Calculated properties

Formula	Symmetry	Case	Theory	Remark	Result
m-zirconia	-	silicon-lanthanum pair (Si$_{Zr}$–La$_{Zr}$), charge 0, spin 1/2, about C1 symmetry, nucleus: La with 8 O at 2.22 to 2.94 Å, part of the defect, 4.59 Å from the atom with the most spin	PBEsol on HSE06 geometries	a lower, rearranged state exists; the isotropic part lacks core polarization	isotropic ¹³⁹La hyperfine coupling a 15.1 MHz; axial ¹³⁹La hyperfine coupling b (A∥ = a + 2b) 12.7 MHz
hydroxylated α-Al$_{2}$O$_{3}$(0001) (15.3 bridging OH nm⁻²)	-	reaction O-H* + O-Zr(OH)3* → (O)2Zr(OH)2* + H2O (condensation; following O-H* + ZrCl4 → O-ZrCl3* + HCl and then O-ZrCl3* + H2O → O-ZrCl2(OH)* + HCl and then O-ZrCl2(OH)* + H2O → O-ZrCl(OH)2* + HCl and then O-ZrCl(OH)2* + H2O → O-Zr(OH)3* + HCl; the grafted Zr is bonded to one O and two OH of the surface), 1.37 nm² cell	transition-state theory on HSE06-D3(BJ)//r2SCAN+rVV10	not checked against measurements; the products lie above the transition state	log10 of the rate constant of crossing the barrier in s⁻¹ (100 °C) 5.6; log10 of the rate constant of crossing the barrier in s⁻¹ (200 °C) 7.3; log10 of the rate constant of crossing the barrier in s⁻¹ (300 °C) 8.3; log10 of the rate constant of crossing the barrier in s⁻¹ (400 °C) 9.1
Al(111) with adsorbed Mo(CO)6 and no other surface species or termination layer	-	molecular adsorbate, areal density 0.91 nm⁻²	r2SCAN+rVV10	at best metastable, as a reacted form is lower in r2SCAN+rVV10	shortest nonbonded distance from adsorbate O to surface Al 3.38 Å
aqueous-phase Si–O bond cleavage of Si(NH$_{2}$)$_{3}$–OSiH$_{3}$ (silicon oxynitride cluster) involving two HF	-	3 further explicit waters, etchant at 1 mol/L, its parts already together, associative path	ωB97M-V/C-PCM//B3LYP-D4	this method missed its lab check; the change with temperature is unreliable; probably overstates the barrier, as another protonated group would leave first	log10 of the Eyring rate per bond in s⁻¹ (80 °C, 1 mol/L of preassociated etchant) 2.5
amorphous Ga-Zn-O with Ga:Zn = 1:1	-	Ga atom (neighbours O at 1.82, 1.93 and 1.94 Å; H at 1.54 Å; nearest metal Zn at 3.09 Å; 1.54 Å from the defect) at an O vacancy holding one H (charge +1; as H on metal; the missing O was bonded to 2 Ga and 1 Zn; nearest metals Ga at 1.8 Å, Ga at 2.7 Å, Zn at 3.0 Å, Zn at 3.5 Å and Ga at 3.6 Å)	r2SCAN ΔSCF	not checked against measurements; a learned potential made the glass; without the cell's charged background, about 0.2 eV higher per unit of positive charge	core-level Ga 2p binding-energy shift (relative to its element's mean in the defect-free film) 0.43 eV
amorphous In-Zn-O with In:Zn = 1:2	-	In atom (bonded to 5 O; 2.65 Å from the defect) at an O vacancy holding two H (charge +2; as one H on metal and a hydroxyl; the missing O was bonded to 2 In and 2 Zn; nearest metals In at 2.1 Å, Zn at 2.1 Å, Zn at 2.4 Å, In at 2.8 Å and Zn at 3.0 Å)	LAK on r2SCAN geometries	such values missed their lab check, which had only other elements; a learned potential made the glass	quadrupole coupling C_Q of ¹¹⁵In -283 MHz
amorphous In-Zn oxide (In:Zn = 2:1)	-	Zn atom (bonded to 4 O; 2.60 Å from the defect) at interstitial H (charge -1; as a hydroxyl; nearest metals Zn at 2.4 Å, Zn at 2.6 Å, In at 2.7 Å, In at 2.8 Å and In at 2.8 Å)	r2SCAN	not checked against measurements; a learned potential made the glass; it may ionize in a larger cell; metals trap two of the electrons, and in HSE06 such forms are almost never as stable as charge +1; without the cell's charged background, about 0.2 eV higher per unit of positive charge; with the core hole its sign may differ	initial-state Zn 1s binding-energy shift (relative to its element's mean in the defect-free film) 0.16 eV; initial-state Zn 1s binding-energy shift (relative to the same atom without the defect) -0.09 eV
GaN (gallium nitride)	-	oxygen-lithium pair (O$_{N}$–Li$_{Ga}$), net spin 2 μB at charge +1 and 1 μB at charge 0	HSE06	the carrier changes its orbital on the way; from an extrapolated curve; such barriers missed their lab check, and real ones can be far lower	Marcus capture barrier (electron capture at charge +1) 2.43 eV; classical capture barrier from the configuration-coordinate curves (hole capture at charge 0) 0.08 eV; Marcus capture barrier (hole capture at charge 0) 0.08 eV
1T-hafnium disulfide	-	nitrogen interstitial (N$_{i}$), with the pure elements as reservoirs	HSE06	a lower state may be missing; not checked against measurements	formation energy with Fermi level in mid gap 1.57 eV; most stable charge with Fermi level in mid gap -1 e; formation energy with Fermi level at valence band top (charge +1) 1.94 eV; formation energy with Fermi level at valence band top (charge 0) 2.15 eV; formation energy with Fermi level at valence band top (charge -1) 2.50 eV
the reaction CH3CH(CH3)OH* → CH3CH(CH2)OH* + H* on Mo(110) precovered with 1.8 CH2CHCHCH2 per nm²	-	1.12 nm² cell	RPBE//rev-vdW-DF2	the layer has a lower arrangement that the search missed	energy of the transition state less that on the clean surface, both relative to the gas 0.18 eV
Ru (ruthenium)	P6$_{3}$/mmc	periodically ordered alloy containing 1 Mn_Ru per 16 Ru lattice sites, neutral Ru15Mn cell of symmetry P-6m2, in tension along [0001], other stresses relaxed	r2SCAN	not checked against measurements; earlier instabilities weren't tested; the pure host has one before its peak	ideal tensile strength (first peak of the true stress) 35.0 GPa; engineering tensile strain at the peak stress 11.2 %; change in the ideal tensile strength from the pure host's -23.1 %
gaseous Cr(PF3)2	-	name: bis(trifluorophosphine)chromium	G0W0@ωB97X-D3(BJ)//ωB97X-D3(BJ)	not checked against measurements	binding energy of occupied level 1 (counted from the highest, with levels of like energy grouped) 6.4 eV; binding energy of occupied level 2 (counted from the highest, with levels of like energy grouped) 7.4 eV; binding energy of occupied level 3 (counted from the highest, with levels of like energy grouped) 8.3 eV; binding energy of occupied level 4 (counted from the highest, with levels of like energy grouped) 8.6 eV; binding energy of occupied level 5 (counted from the highest, with levels of like energy grouped) 8.8 eV; binding energy of occupied level 6 (counted from the highest, with levels of like energy grouped) 11.9 eV
loss of one O atom from adsorbed PFO to the Co(0001) surface, leaving PF* and O*	-	-	harmonic transition-state theory on optB88-vdW//rev-vdW-DF2	the same calculation in rev-vdW-DF2 missed its lab check on barriers	log10 of the forward rate constant in s⁻¹ (200 °C) 4.9; log10 of the forward rate constant in s⁻¹ (300 °C) 6.3; log10 of the forward rate constant in s⁻¹ (400 °C) 7.2; log10 of the backward rate constant in s⁻¹ (300 °C, per site at unit coverages) 4.3
Si(001)–Si$_{3}$N$_{4}$ interface	-	Si atom (bonded to 1 F at 1.65 Å, 1 N at 1.76 Å and 2 Si at 2.35 to 2.42 Å; bonded to the added F; 1.1 Å into the Si from the interface) at an N vacancy with added 2 F (charge +1; 0.2 Å into the Si from the interface) in a stack	r2SCAN ΔSCF on HSE06 geometries	atoms' shifts narrowly missed their lab check; one small model of the interface; the frozen core made Si's shifts 12% too large in test molecules	core-level Si 2p binding-energy shift (relative to the same atom without the defect) 0.65 eV
silicon vacancy with 4 added hydrogen atoms near the interface of Si$_{4}$O$_{5}$N$_{2}$ on silicon(001)	-	3.4 Å into the Si from interface 1	HSE06	one site in one model; a nearby site is lower; a lower state of another sort isn't counted; not checked against measurements	binding energy (positive if bound) relative to 4 separate atoms of interstitial H 5.5 Å into the Si (Fermi level at the VBM of Si) 6.33 eV; binding energy (positive if bound) relative to 4 separate atoms of interstitial H 5.5 Å into the Si (Fermi level at the CBM of Si) 8.17 eV
monoclinic (P21/c) ZrO2 with S on 1.56% of the anion sites	-	stress-free, Zr32O63S cell	r2SCAN+rVV10	-	monoclinic angle 98.9 degrees; volume per cation site 35.07 Å³
ordered In$_{0.5}$Ga$_{0.5}$As	-	gallium recoil atom, CuAu-ordered zinc blende structure, bonded to 4 As, 144-atom cell at 0 K, kicked along [-0.61 -1 0.69], 12° from pointing at a bonded neighbour, on a line that passes 0.5 Å from the As atom 2.4 Å ahead, one trajectory after a recoil of 15.7 eV	r2SCAN molecular dynamics	-	distance of the struck atom from its site (at 650.39 fs) 1.05 Å; distance of the struck atom from its site (at 980.39 fs) 0.57 Å
Si–C cleavage reaction of Si(OH)$_{3}$-CH$_{2}$SiH$_{3}$ (a cluster modeling SiC or SiCO) with HF in water	-	6 further explicit waters, etchant at 1 mol/L, dissociative path	ωB97M-V/SMD//B3LYP-D4	this method missed its lab check; no saddle was found, so a constrained structure stands in for it	Gibbs energy of the third transition state relative to the separated reactants (Si-F forms and 2 H transfers, 25 °C) 146.8 kJ/mol
(0001) face of beta-Si$_{3}$N$_{4}$ bearing 6.0 NH$_{2}$ and 6.0 NH species per square nanometre	-	C atom (in C4H13N2Si; bonded to 2 H, N and C; one of 2 alike) of the adsorbed product of the step N-SiH2(NEt2)* + NH2 → N-SiH(NH2)(NEt2)* + H (earlier: SiH2(NEt2)2 binds at N-H and loses NEt2 as HNEt2), coverage 0.67 per nm²	HSE06 ΔSCF on r2SCAN+rVV10 geometries	not checked against measurements; the product may have lower forms	core-level C 1s binding-energy shift (relative to C bonded to 2 H, N and C in gaseous SiH2(NEt2)2) -1.23 eV
Be atom inserted into amorphous ZrB$_{2}$	-	relaxed from the largest voids, mean over sites	r2SCAN	this method missed its lab check; a learned potential made the glass; single hops understate the barrier to diffusion	barrier of the easiest single hop 1.50 eV; solution energy at the easiest hop's saddle (against bulk Be) 1.23 eV
substitutional nitrogen (N_O) near the interface in an amorphous SiO$_{2}$-on-InGaZnO$_{4}$ stack, both layers amorphous	-	2.5 Å into the amorphous InGaZnO4 from interface 1, at a site bonded to 1 Ga + 1 In + 1 Zn	HSE06	one site in one model	net spin moment (charge state +2) 1 μB; length of the N atom's shortest bond, to O (charge state +2) 1.336 Å; intrinsic atomic orbital (IAO) charge of the N atom (charge state +2) -0.47 e; largest Hirshfeld spin of one atom, on N (charge state +2) 0.60 μB
hexagonal Ti$_{5}$Si$_{3}$ (pentatitanium trisilicide)	P6$_{3}$/mcm	rhodium interstitial (Rh$_{i}$)	optB86b-vdW on r2SCAN geometries	not checked against measurements	solution energy (against bulk Rh) 0.24 eV
second intermediate species formed when an aqueous HF$_{2}$⁻ ion breaks the silicon–oxygen bond of the SiGe model compound SiH$_{2}$(GeH$_{3}$)-OH	-	3 further explicit waters, etchant at 1 mol/L, associative path; at this point: adduct	B3LYP-D4/C-PCM	-	Si-O distance (bond to the leaving group) 2.046 Å; Si-F distance (new bond) 1.729 Å; angle between the new bond and the bond to the leaving group 175 degrees
a-HfO$_{2}$ with 6.7 OH per nm², modified by swapping OH for Cl at 1.7 per nm²	-	recoil ejection of HfCl from the surface, kick along the outward normal to the group HfCl as a whole with ligands that it shared with its neighbours, which has 6 Hf-O and 1 Cl-Hf bonds to the surface and whose Hf lies 3.57 Å below the highest atom, 1.19 nm² cell at 0 K	r2SCAN	a learned potential made the glass	mean Bader charge of the O bonded to it (before the kick) -1.31 e
elementary step Al(CH$_{3}$)$_{3}$* → Al(CH$_{3}$)$_{2}$* + CH$_{3}$* on the Al-terminated θ-CuAl$_{2}$(001) slab bearing 2.2 OCH(CH3)CH2N(CH3)2 groups per nm²	-	1.83 nm² cell, dmap: 1-dimethylamino-2-propoxide	harmonic transition-state theory on rev-vdW-DF2	this method missed its lab check on clean surfaces' barriers; the surface itself rearranges; the layer rearranges into a higher form than its reference, and a lower one may exist; getting through the layer probably has a higher barrier	log10 of the backward rate constant in s⁻¹ (300 °C, per site at unit coverages) 7.4
a shorted capacitor of polar (Pca21) Hf0.5Zr0.5O2 (001) between Pd(111) electrodes	-	8 cation planes thick, ordered alloy, fcc Pd strained to fit the film, abrupt single-domain model, polarization counted from cubic fluorite	PBEsol on r2SCAN+rVV10 geometries	not checked against measurements; the electrode is strained by up to 5.4%	out-of-plane electric field in the film (negative if it opposes the polarization) 3.6 MV/cm
amorphous In-Ga oxide (In:Ga = 2:1)	-	In atom (neighbours O at 2.11, 2.13, 2.15, 2.24, 2.25 and 2.39 Å; nearest metal In at 3.35 Å; 3.11 Å from the defect) at interstitial H (charge +1; as a hydroxyl; nearest metals Ga at 2.4 Å, In at 2.6 Å, Ga at 2.9 Å, In at 2.9 Å and In at 3.1 Å)	LAK ΔSCF on r2SCAN geometries	not checked against measurements; a learned potential made the glass; without the cell's charged background, about 0.2 eV higher per unit of positive charge	core-level In 3d binding-energy shift (relative to its element's mean in the defect-free film) 0.38 eV
splitting of surface-bound NiI into adsorbed nickel and iodine atoms on Al-terminated Ni$_{2}$Al$_{3}$(10-11)	-	-	r2SCAN+rVV10//rev-vdW-DF2	this method puts whole depositions too far uphill	reaction energy (each species adsorbed separately) 0.40 eV
F-terminated Si(110) (one F per surface Si atom)	-	etch step (*Si)(*SiF)2SiF + Cl(g) → (*Si)(*SiF)SiClF + *SiF• (Cl• breaking the Si-Si chain bond), 1.25 nm² cell	RPBE//r2SCAN+rVV10	r2SCAN+rVV10 missed its lab check on barriers; a barrierless path may exist; a lower path may exist; any barrier to the etchant's arrival is left out; other bonds change too; semilocal DFT tends to lower or remove radicals' barriers; the saddle covers only a later part of the step; the saddle may be that of another motion	activation barrier (from the start of the path) 1.44 eV
SiO$_{2}$(101) (α-cristobalite, single SiOH: 4.9 nm⁻²)	-	O atom (in C6H15O6Si; bonded to C and Si; accepting an H bond from O; one of 3 alike) of the adsorbed product of the step O-Si(OEt)3* + O3 → O-Si(OEt)2(OCHMe-OOOH)* (earlier: Si(OEt)4 binds at O-H and loses OEt as EtOH), coverage 0.61 per nm²	HSE06 ΔSCF on r2SCAN+rVV10 geometries	its lab check passed, but had no case like this; the product may have lower forms	core-level O 1s binding energy (from the vacuum level of the adsorbate-free surface, calibrated to one measured line) 538.39 eV; core-level O 1s binding-energy shift (relative to the substrate's own line) 0.44 eV
clean wurtzite ZnO(10-10)	-	ordered monolayer of the carboxylic acid C13H26O2 (R-COOH → RCOO* + H*, R = dodecyl, H* on a surface anion)	BEEF-vdW on rev-vdW-DF2 geometries	not checked against measurements; a small difference, which magnifies errors	reaction energy per added molecule (on going from 2.98 to 3.98 per nm², negative if favourable) -1.9 eV; reaction energy per added molecule (on going from 3.98 to 4.47 per nm², negative if favourable) -1.7 eV
LaCl$_{3}$(10-10) surface	-	reaction La(Me2amd)* + 2 Cl* → La vacancy + LaCl2(Me2amd)(g) (Me2amd = N,N'-dimethylacetamidinate) at a top La atom (originally bonded to 8 Cl), 1.96 nm² cell	RPBE//r2SCAN+rVV10	not checked against measurements	desorption energy of the etch product 1.37 eV